Within r²SCAN, the (110) surface of Mg2TiAu3 (space group P4/mmm) (4.5 Å film) is found to have a surface energy of 1.1 J/m2.

The (100) surface of TiCrN (space group P4/nmm) (7.3 Å film) was studied in PBEsol (remark: doubtful), where its surface energy equals 3.3 J/m2.

Within SG4, the (110) surface of Ta3NbMo2 (space group P4/mmm) (4.5 Å film) (remark: doubtful: it includes the strain energy of another functional's geometry) is found to have a surface energy of 2.9 J/m2.

The (001) surface of RuNiGeSi (space group P21) (13.9 Å film) was studied in PBEsol, where its surface energy equals 2.0 J/m2.